Calculated properties

C₂N₂O₆S₂ in C2/c, no. 15, external pressure of 6 GPa by r2SCAN+D3(BJ) → longest N–neighbour distance in the first coordination sphere 1.276 Å, volumetric strain -17.87 %
C₈H₂₀Cu₂I₂N₄S₄ in P1̄, no. 2, biaxial ε_∥ = +1.5%, (010) plane by HSE06+D3 → longest N–neighbour distance in the first coordination sphere 1.017 Å
ZrTi₇N₄ in Amm2, no. 38 by DFT-r2SCAN → longest N–neighbour distance in the first coordination sphere 2.205 Å
MnNF in Pmn21, at 4 GPa by DFT-r2SCAN → longest N–neighbour distance in the first coordination sphere 1.824 Å, volumetric strain -2.463 %
SbNO in I212121, -4.5% uniaxial strain along [001] by DFT-HSE06 → longest N–neighbour distance in the first coordination sphere 1.918 Å, average transverse strain 1.587 %
C₈H₅ClN₄ in P1̄, no. 2, external pressure of 4.5 GPa by r2SCAN+D3(BJ) → longest N–neighbour distance in the first coordination sphere 1.335 Å, volumetric strain -18.97 %
CH₈N₄O₄Te in P1̄, no. 2, biaxial ε_∥ = +2%, (100) plane by r2SCAN+D3(BJ) → longest N–neighbour distance in the first coordination sphere 1.068 Å, lattice strain Δd/d_0 of the (100) planes -1.478 %
C₄H₈N₂O₄ in C2/m, no. 12, external pressure of 8 GPa by HSE06+D3 → longest N–neighbour distance in the first coordination sphere 1.028 Å, volumetric strain -19.29 %
C₅H₈F₄N₂O in C2/c, no. 15, biaxial ε_∥ = +1.5%, (001) plane by r2SCAN+D3(BJ) → longest N–neighbour distance in the first coordination sphere 1.465 Å
C10H8N2 in P21/c, +2% uniaxial strain along [001] by HSE06+D3 → longest N–neighbour distance in the first coordination sphere 1.169 Å
ZnN₆ in C2, no. 5, biaxial ε_∥ = -3%, (001) plane by DFT-HSE06 → longest N–neighbour distance in the first coordination sphere 1.217 Å
Al5GaN5As in P1, +1.2% biaxial strain in the (001) plane by DFT-HSE06 → longest N–neighbour distance in the first coordination sphere 2.059 Å, lattice strain Δd/d_0 of the (001) planes -0.961 %
C14H16Cl2N2O6 in P-1 by r2SCAN+D3(BJ) → longest N–neighbour distance in the first coordination sphere 1.019 Å
C₂H₇N₃S₂ in P1̄, no. 2, external pressure of 2 GPa by r2SCAN+D3(BJ) → longest N–neighbour distance in the first coordination sphere 1.443 Å, volumetric strain -7.226 %
C₆H₁₈N₈O₆S₂ in P1̄, no. 2, biaxial ε_∥ = -2.4%, (001) plane by HSE06+D3 → longest N–neighbour distance in the first coordination sphere 1.022 Å, lattice strain Δd/d_0 of the (001) planes 1.760 %
C₁₃H₆Cl₂N₃O₂ in P2₁/c, no. 14, biaxial ε_∥ = -3%, (001) plane by HSE06+D3 → longest N–neighbour distance in the first coordination sphere 1.157 Å
wurtzite-derived Mg₂PN₃, biaxial ε_∥ = +1.2%, (100) plane by DFT-HSE06 → longest N–neighbour distance in the first coordination sphere 1.695 Å, lattice strain Δd/d_0 of the (100) planes -0.766 %
C₁₀H₆Cl₂N₂S₂ in P1̄, no. 2, external pressure of 1 GPa by HSE06+D3 → longest N–neighbour distance in the first coordination sphere 1.374 Å, volumetric strain -7.569 %
La₄N₂O₃ in C2/m, no. 12, biaxial ε_∥ = +0.8%, (001) plane by DFT-HSE06 → longest N–neighbour distance in the first coordination sphere 2.369 Å, lattice strain Δd/d_0 of the (001) planes -0.830 %
C₃Cl₃N₃ in C2/c, no. 15, external pressure of 8 GPa by HSE06+D3 → longest N–neighbour distance in the first coordination sphere 1.320 Å, volumetric strain -27.36 %
InB₃NP₃ in Pm, no. 6, external pressure of 9 GPa by DFT-r2SCAN → longest N–neighbour distance in the first coordination sphere 1.500 Å, volumetric strain -7.895 %
C4H3Cl2NS in P21/c, at 1.5 GPa by r2SCAN+D3(BJ) → longest N–neighbour distance in the first coordination sphere 1.367 Å, volumetric strain -9.458 %
Hf3GeN in Cmcm, -0.8% biaxial strain in the (100) plane by DFT-r2SCAN → longest N–neighbour distance in the first coordination sphere 2.286 Å, lattice strain Δd/d_0 of the (100) planes 0.757 %